Calculated properties

According to PBE0, GaAlS3 (space group Cmc2_1) ((010) biaxial strain, ε_∥ = -2.25%, ε_⊥ = 0) has a calculated electronic band gap of 4.37 eV.
According to HSE06, Y3Co7Ru2 (space group R-3m) has a calculated electronic band gap of 0.00 eV.
At the r²SCAN level, Rb2SrSn2S4 (space group C2/m) shows a calculated electronic band gap of 1.11 eV.
At the HSE06 level, U2Cr3Si (space group P6_3/mmc) shows a calculated electronic band gap of 0.00 eV.
According to DD-RSH-CAM, PbGeTeO6 (space group P312) has a calculated electronic band gap of 4.50 eV.
According to r²SCAN, PbHfSiO5 (space group C2/c) ((100) in-plane biaxial strain of -0.75%) has a calculated electronic band gap of 3.90 eV.
According to HSE06, CuAl2SbSe2 (space group I-4m2) has a calculated electronic band gap of 1.10 eV.
According to r2SCANh, SrHfF6 (space group R-3) has a calculated electronic band gap of 9.07 eV.
According to GGA-PBEsol, Co2AlSi2 (space group P-3m1) ((0001) in-plane biaxial strain of -1%) has a calculated electronic band gap of 0.00 eV.
According to SG4, CoSn8 (space group P-62m) has a calculated electronic band gap of 0.00 eV.
At the GGA-PBEsol level, PdNi5Te6Se2 (space group R3m) ((0001) in-plane biaxial strain of -1%) shows a calculated electronic band gap of 0.00 eV.
At the r²SCAN level, TaAs2 (space group C2/m) (+1% biaxial strain in the (001) plane) shows a calculated electronic band gap of 0.00 eV.
According to GGA-PBEsol, Ta7Zn6 (space group R-3m) has a calculated electronic band gap of 0.00 eV.
At the HSE06 level, ScIn2AlN4 (space group I4/mmm) shows a calculated electronic band gap of 2.03 eV.
At the HSE06+D3(BJ) level, TaWS2Se2 (space group P-3m1) shows a calculated electronic band gap of 0.00 eV.
According to HSE06, NbMoAs4 (space group P2/m) (+2.25% shear, axes [010] and [001]) has a calculated electronic band gap of 0.00 eV.
According to GW (G0W0@PBEsol), β-Li3PO4 (space group Pmn2_1) (under uniaxial strain of -3% in the [100] direction) has a calculated electronic band gap of 8.98 eV. When unstrained Li3PO4 (γ, Pnma) is measured, the band gap is 8.0 eV (single crystal).
According to HSE06+D3(BJ), C12H10Cl2ZnN2O4 (space group P-1) has a calculated electronic band gap of 3.65 eV.
At the HSE06 level, 2H-VTe2 (space group P63/mmc) shows a calculated electronic band gap of 0.35 eV.
According to HSE06+D3, C7H8N4S (space group P21) (-1% biaxial strain in the (001) plane) has a calculated electronic band gap of 3.66 eV.
At the r2SCAN+SOC level, Zr2MoGe6 (space group C222) shows a calculated electronic band gap of 0.00 eV.
At the rVV10 level, NiNb2S4Se2 (space group C2/m) (+3.6% shear, axes [001] and [010]) shows a calculated electronic band gap of 0.00 eV.
At the HSE06 level, Ga4Al4Sb5As3 (space group P3m1) shows a calculated electronic band gap of 0.20 eV.
According to HSE06+D3(BJ), Zr2Pt2Se7Te (space group P3m1) (+1.2% shear, axes [1-100] and [11-20]) has a calculated electronic band gap of 0.00 eV.